DFT results

GeSiO4(0 0 1) slab (C2, monoclinic), film 12.7 angstroms in thickness by HSE06@PBE => valence band maximum below the vacuum level 9.43 eV
MnBiSbTe4 (R3m, rhombohedral), freestanding sheet, thickness of 2 layers by DFT-LDA (remark: doubtful) => valence band maximum below the vacuum level 4.58 eV
BaS2(0 1 0) slab (C2/c, monoclinic), film 7.2 angstroms in thickness by PBE+D4 => valence band maximum below the vacuum level 3.54 eV
SiHfO4(1 0 0) slab (P4/nbm, tetragonal), film 5.0 angstroms in thickness by GGA-PBEsol => valence band maximum below the vacuum level 7.48 eV
vacancy-ordered double perovskite Cs2HfCl6(1 1 1) slab, film 5.9 angstroms in thickness by GGA-PBE => valence band maximum below the vacuum level 6.84 eV
Na2Te (Fm-3m), (111) surface, 16.4 Å film by r²SCAN => valence band maximum below the vacuum level 4.29 eV
MoO2 (Fd-3m), (001) surface, 8.1 Å film by r²SCAN+rVV10 => valence band maximum below the vacuum level 4.41 eV
MgPbO2 (P4mm), sheet, 2 layers by HSE06@PBE (remark: doubtful) => valence band maximum below the vacuum level 5.45 eV
ZrO2 (Pca21), (100) surface, 7.9 Å film by GGA-PBEsol => valence band maximum below the vacuum level 7.35 eV
BiSbSeTe2 (C2/m, monoclinic), freestanding sheet, thickness of 3 layers by r²SCAN => valence band maximum below the vacuum level 4.92 eV
tetragonal BiOI, freestanding sheet, thickness of 3 layers by PBE+D3 => valence band maximum below the vacuum level 6.26 eV
WMoSe4 (Pmma, orthorhombic), freestanding sheet, thickness of 2 layers by rev-vdW-DF2 => valence band maximum below the vacuum level 5.23 eV
MgZnSe2(11-20) slab (P3m1, trigonal), film 6.1 angstroms in thickness by PBE+D4 => valence band maximum below the vacuum level 6.00 eV
Sr2MgH6(10-10) slab (P-3m1, trigonal), film 18.7 angstroms in thickness by GGA-PBEsol => valence band maximum below the vacuum level 2.80 eV
HfSSe, sheet by GGA-PBE => valence band maximum below the vacuum level 5.82 eV
SnGe4STe4(0 1 0) slab (Cm, monoclinic), film 8.4 angstroms in thickness by WC => valence band maximum below the vacuum level 4.82 eV